r2SCAN+rVV10 run on H-covered Si(001)-(2×1) with rebonded SB step edges, apart from the reacting sites, reaction SiHCl3(g) → SiCl3* + H* (dissociative adsorption) at two neighbouring rebonded atoms at a step's foot (bare Si and bare Si), 4.73 nm² cell finished: Si-Si distance at the transition state (a bond that the reaction forms) = 3.07 Å, H-Si distance at the transition state (a bond that the reaction forms) = 2.23 Å, Si-H distance at the transition state (a bond that the reaction breaks) = 1.51 Å, lower bound on the transition state's imaginary frequency = 150 cm-1
r2SCAN+rVV10 run on clean Si(001)-2×1, with one C atom just under the site, reaction SiH2Cl2(g) → SiHCl2* + H* (dissociative adsorption) at the two atoms of one dimer (bare Si and bare Si), 2.36 nm² cell finished: Si-Si distance at the transition state (a bond that the reaction forms) = 3.00 Å, H-Si distance at the transition state (a bond that the reaction forms) = 1.68 Å, Si-H distance at the transition state (a bond that the reaction breaks) = 1.61 Å, lower bound on the transition state's imaginary frequency = 109 cm-1
r2SCAN+rVV10 run on clean Si(001)-2×1 with one As atom just underneath the site, reaction SiH3CH3(g) → SiH2CH3* + H* (dissociative adsorption) at the two atoms of one dimer (bare Si and bare Si), 2.36 nm² cell finished: Si-Si distance at the transition state (a bond that the reaction forms) = 2.76 Å, H-Si distance at the transition state (a bond that the reaction forms) = 1.59 Å, Si-H distance at the transition state (a bond that the reaction breaks) = 1.77 Å, lower bound on the transition state's imaginary frequency = 160 cm-1
r2SCAN+rVV10 run on H-covered silicon (001) surface with 2×1 periodicity, apart from the reaction site, containing one subsurface Ga atom just under the reaction site, reaction SiHCl3(g) → SiHCl2* + Cl* (dissociative adsorption) at the two atoms of one dimer (bare Si and bare Si), 2.36 nm² cell finished: Si-Si distance at the transition state (a bond that the reaction forms) = 2.79 Å, Cl-Si distance at the transition state (a bond that the reaction forms) = 2.28 Å, Si-Cl distance at the transition state (a bond that the reaction breaks) = 2.30 Å, lower bound on the transition state's imaginary frequency = 88 cm-1